Calculated properties

Calculations on MnZnO2 in P3m1 (+3% biaxial strain parallel to (0001)) with PBE+U yield a total magnetic moment per atom of 1.25 μB/atom. Calculations on MgCdTi4O8 in F-43m (on the lattice of MgNiTi4O8) with PBE yield a total magnetic moment per atom of 0.13 μB/atom. Calculations on Sr2MnFeO6 in P4/mmm (under +0.75% shear between [110] and [001]) with PBE yield a total magnetic moment per atom of 0.67 μB/atom. Calculations on RuMoWTiO8 in Pm with AM05 yield a total magnetic moment per atom of 0.00 μB/atom. With PBEsol+U, we obtain for PbCrO3 in Pm-3m (remark: not the ground state) a total magnetic moment per atom of 0.40 μB/atom. Calculations on ordered EuCd0.5Zn0.5 in P4/mmm (1 GPa) with RPBE yield a total magnetic moment per atom of 3.57 μB/atom. Calculations on MnRu2Al in I4/mmm (lattice parameters set to MnFe2Al values) with LDA yield a total magnetic moment per atom of 0.00 μB/atom. Calculations on Ru2Ir2Co in R3m (+4.5% strain along [0001], no Poisson relaxation) with PBEsol yield a total magnetic moment per atom of 0.32 μB/atom.